DFT results

compound & case & method & remark & result \\
\hline
amorphous Si$_3$N$_4$ with 4.3 NH$_2$ and 4.3 NH per 100 Å² of surface & reaction [C5H7O2]* + HfCp(OMe)3 → OMe* + [C5H7O2]Hf(C5H5)(OMe)2 (HfCp(OMe)3 = (cyclopentadienyl)trimethoxohafnium) at a full inhibitor layer of acetylacetone (enol) (bound by Hacac + NH2* → C5H7O2* + NH3; 3.4 per nm²), less one molecule per cell,, surface cell area 1.16 nm² & ωB97M-V//r2SCAN+rVV10 & not checked against measurements; its edge-sharing tetrahedra may be unusually reactive; one patch of a glass that a learned potential made; the slab has a lower form & adsorbed-product state energy with respect to the isolated reactants -1.84 eV; overall energy change of reaction from isolated reactants to isolated products -0.42 eV \\
dissociation of adsorbed Al(CH$_3$)$_3$Br into adsorbed Al(CH$_3$)$_3$ and Br on the Al/Sc-terminated Al$_3$Sc(111) surface & - & optB88-vdW//rev-vdW-DF2 & this method puts whole depositions too far uphill; an adsorbate has partly split & ΔE$_{rxn}$ (species adsorbed separately) -0.35 eV \\
elementary step cyclo[CCH$_2$CH$_2$CCHCH$_2$CH$_2$CH]* + O* -> cyclo[CCCH$_2$CH$_2$CCHCH$_2$CH$_2$]* + OH* on the Ir(211) surface & - & optB88-vdW//rev-vdW-DF2 & not checked against measurements & ΔE$_{rxn}$ (species adsorbed separately) -0.55 eV \\
clean TiN(100) surface & reaction WCl5 → WCl4* + Cl* at a full inhibitor layer of acetic acid (bound by AcOH → C2H3O2* + ½ H2; 5.6 per nm²), surface cell area 1.78 nm² & optB88-vdW//r2SCAN+rVV10 & not checked against measurements; a product has no bond to the surface, and might desorb & adsorbed-product state energy with respect to the isolated reactants 1.23 eV \\
H-terminated Si(001)-(2×1) & reaction BH3(g) + H* → BH2* + H2(g) (exchange with a surface group; the two bonds swap partners) at a surface Ge atom next to Si, 2.36 nm² supercell & HSE06-D3(BJ)//r2SCAN+rVV10 & not checked against measurements & reaction energy after desorption of the gaseous product, relative to the separated reactants -0.15 eV \\
N-transfer step from adsorbed CH$_3$N to the Ru(10$\bar{1}$5) surface, CH$_3$N* → CH$_3$* + N* & - & RPBE//rev-vdW-DF2 & not checked against measurements & ΔE$_{rxn}$ (species adsorbed separately) -0.41 eV \\
Si(100)-(2×1):H with one H per dimer atom & reaction Si-H* + RuCpEt(CO)2 → Si-Et* + RuH(C5H5)(CO)2 (RuCpEt(CO)2 = dicarbonyl(cyclopentadienyl)(ethyl)ruthenium), surface cell area 1.18 nm² & HSE06-D3(BJ)//r2SCAN+rVV10 & not checked against measurements & adsorbed-product state energy with respect to the isolated reactants -1.43 eV; overall energy change of reaction from isolated reactants to isolated products -0.87 eV; desorption energy E$_{des}$ of the gas-phase product 0.56 eV \\
H-transfer step from adsorbed CH$_3$C(CH$_3$)N to the Co(0001) surface, CH$_3$C(CH$_3$)N* → CH$_3$C(CH$_2$)N* + H* & - & RPBE//rev-vdW-DF2 & not checked against measurements & ΔE$_{rxn}$ (species adsorbed separately) 0.24 eV \\